First-principles data

At the DD-RSH-CAM level, Fr2Na6Te3Se (Fmm2) shows a calculated VBM–CBM gap of 2.90 eV.
According to HSE06, TiC (I4/mmm) has a calculated VBM–CBM gap of 0.00 eV.